DFT results

crystal & space group & case & theory & remark & result \\
\hline
ZrVGa & P4/nmm & - & r2SCAN & - & lowest optical phonon at the zone centre (negative if imaginary) 112.8 cm⁻¹ \\
Rb2AuCuSe2 & C2/m & - & PBEsol & - & transverse speed of sound in a polycrystal 1.188 km/s; elastic Debye temperature 122.8 K \\
AuCu2Ag & Pmmm & - & r2SCAN & - & formation energy 0.0 eV/atom \\
Zr2Mo2CN3 & Cmmm & - & HSE06 & doubtful: it includes the strain energy of another functional's geometry & formation energy -0.8 eV/atom \\
Sr2ZrAlO6 & Fm-3m & - & PET-OMAD-S (machine-learned potential) & - & lowest optical phonon at the zone centre (negative if imaginary) -67.32 cm⁻¹ \\
InRh2Si & P4/mmm & on the lattice of MgRh2Si & r2SCAN & - & density of states within about 0.2 eV of the Fermi level 0.403 states/eV per atom; mean Fermi velocity 4.776 10⁵ m/s; Drude plasma energy (mean over directions) 5.446 eV; Drude plasma energy (in the basal plane) 5.412 eV; Drude plasma energy (along c) 5.513 eV; resistivity times mean free path, ρλ (mean over directions) 12.09 10⁻¹⁶ Ω m² \\
LaScTa2O8 & C2 & - & PBEsol & - & shear modulus (Hill average) 30.61 GPa; Young's modulus (Hill average) 85.88 GPa; Poisson's ratio (Hill average) 0.403; longitudinal speed of sound in a polycrystal 4.966 km/s; transverse speed of sound in a polycrystal 2.003 km/s \\
MgGaAlO4 & R3m & - & evGW@r2SCAN & - & calculated smallest direct gap 6.095 eV \\